formula & space group & system & functional & result \\
\hline
HfSeTe & P-6m2, no. 187 & in the unit cell of MoSeTe & PBE+D3(BJ) & density of states within about 0.2 eV of the Fermi level 0.673 states/eV per atom \\
NbTiMo2 & Fm-3m, no. 225 & in the unit cell of NbWMo2 & DFT-PBE & density of states within about 0.2 eV of the Fermi level 1.101 states/eV per atom; mean Fermi velocity 5.051 10⁵ m/s \\
dihafnium nitride & P4_2/mnm, no. 136 & (001) in-plane biaxial strain of +3.6% & WC & density of states within about 0.2 eV of the Fermi level 0.434 states/eV per atom \\
Pt3Cd3Sn2 & Pmm2, no. 25 & - & rSCAN & density of states within about 0.2 eV of the Fermi level 0.348 states/eV per atom \\
tin antimonide & P6/mmm, no. 191 & at a pressure of 3 GPa & r2SCAN+SOC & density of states within about 0.2 eV of the Fermi level 0.472 states/eV per atom; mean Fermi velocity 14.16 10⁵ m/s \\
CsYAl8 & C2/m, no. 12 & - & DFT-PBE & density of states within about 0.2 eV of the Fermi level 0.247 states/eV per atom \\
PdNiSi2 & P2_1, no. 4 & under uniaxial strain of -1.5% in the [001] direction & optB88-vdW & density of states within about 0.2 eV of the Fermi level 0.314 states/eV per atom \\
copper monotelluride & - & two-dimensional structure, ε_biax = +4.5% in plane & DFT-PBEsol & density of states within about 0.2 eV of the Fermi level 0.400 states/eV per atom; energy relative to the unstrained cell 24.05 meV/atom; mean in-plane stress, positive in tension 2.608 N/m \\
Ge2Ga2Se5 & P-3m1, no. 164 & - & optB88-vdW & density of states within about 0.2 eV of the Fermi level 0.135 states/eV per atom \\
Ti2CN & R-3m, no. 166 & - & rSCAN & density of states within about 0.2 eV of the Fermi level 0.323 states/eV per atom \\
RbGaCuN2 & P-4m2 & +3% uniaxial strain along [001] & PBE+D3(BJ)+SOC & density of states within about 0.2 eV of the Fermi level 0.802 states/eV per atom \\
Ti2SiGe & Pmmm & - & AM05 & density of states within about 0.2 eV of the Fermi level 0.591 states/eV per atom \\
ZrMoGeSi3 & Amm2 & - & DFT-PBEsol & density of states within about 0.2 eV of the Fermi level 0.399 states/eV per atom \\
WGeSi & Cm, no. 8 & (001) in-plane biaxial strain of +1% & DFT-PBE & density of states within about 0.2 eV of the Fermi level 0.189 states/eV per atom; energy relative to the unstrained cell 3.959 meV/atom; mean in-plane stress, positive in tension 4.325 GPa \\
Th2BiN2 & I4/mmm, no. 139 & at a pressure of 2 GPa & DFT (LDA) & density of states within about 0.2 eV of the Fermi level 0.172 states/eV per atom \\
Li4NiHg2Sn & R3m, no. 160 & +1.6% [0001] uniaxial strain, lateral dimensions fixed & LAK & density of states within about 0.2 eV of the Fermi level 0.322 states/eV per atom \\
NbMoO5 & Amm2, no. 38 & (001) in-plane biaxial strain of -0.75% & DFT-PBEsol & density of states within about 0.2 eV of the Fermi level 0.326 states/eV per atom; spin polarisation near the Fermi level -2.98 %; energy relative to the unstrained cell 2.085 meV/atom; mean in-plane stress, positive in tension -2.564 GPa \\
HfCoNiSi2 & I-4m2, no. 119 & - & DFT-PBE & density of states within about 0.2 eV of the Fermi level 0.670 states/eV per atom; spin polarisation near the Fermi level 6.59 %; largest spin moment on one atom 0.318 μB \\
PbB2CGe & Ima2, no. 46 & at a pressure of 9 GPa & LAK & density of states within about 0.2 eV of the Fermi level 0.122 states/eV per atom \\
RuMoN2 & R-3m, no. 166 & at a pressure of 8 GPa & WC & density of states within about 0.2 eV of the Fermi level 0.664 states/eV per atom; mean Fermi velocity 4.793 10⁵ m/s \\
Th3B2C3 & P2/m, no. 10 & - & LAK & density of states within about 0.2 eV of the Fermi level 0.289 states/eV per atom \\
1T-titanium ditelluride & P-3m1, no. 164 & (0001) in-plane biaxial strain of -0.8% & DFT (LDA) & density of states within about 0.2 eV of the Fermi level 0.510 states/eV per atom; mean Fermi velocity 4.153 10⁵ m/s \\
HfWTi2Si4 & Pm, no. 6 & (001) in-plane biaxial strain of +1.5% & DFT-PBEsol & density of states within about 0.2 eV of the Fermi level 0.574 states/eV per atom; energy relative to the unstrained cell 6.009 meV/atom; mean in-plane stress, positive in tension 4.302 GPa \\
VNbO4 & Cmmm, no. 65 & (010) in-plane biaxial strain of +1% & DFT-PBEsol & density of states within about 0.2 eV of the Fermi level 0.582 states/eV per atom; spin polarisation near the Fermi level 83.54 %; largest spin moment on one atom 1.228 μB; energy relative to the unstrained cell 3.544 meV/atom; mean in-plane stress, positive in tension 5.253 GPa \\